Crystal; Functional; Remark; Reaction energy of formation from gaseous CH4 and gaseous H2 [eV]
cyclo-C(CH2CH3)CH2CH2CH2CH2_ads at the Ru(10-15) surface; optB88-vdW//rev-vdW-DF2; the same calculation in rev-vdW-DF2 missed its lab check; 3.87